DFT results

| Compound | Space group | Case | Functional | E_vac − E_F [eV] | measured |
|---|---|---|---|---|---|
| BiTi11N11 (bismuth titanium nitride) | P4/nmm, No. 129 | (001) slab | r2SCAN | 4.51 | - |
| CoSi | P21/c | (102) surface, no spin | r2SCAN | 5.05 | CoSi (P213): work function = 4.87 eV (polycrystal) |
| Fe7CoRh6 | R-3 | (02-21) surface | r2SCAN | 4.25 | - |
| tetragonal Mo5Si3 (210) surface | I4/mcm, No. 140 | - | r2SCAN | 4.51 | - |
| ordered PtIn1.5Al0.5 (211) surface | Ibam, No. 72 | - | r2SCAN | 4.13 | - |
| ordered Mg0.5Zn0.5Mn (110) surface | F-43m, No. 216 | - | r2SCAN | 4.07 | - |
| Co7Ge3 (cobalt germanide) | C2/m, No. 12 | (510) slab | r2SCAN | 4.68 | - |
| Nb-Fe compound Nb2Fe | I4/mmm, No. 139 | (116) slab | PBEsol | 3.95 | - |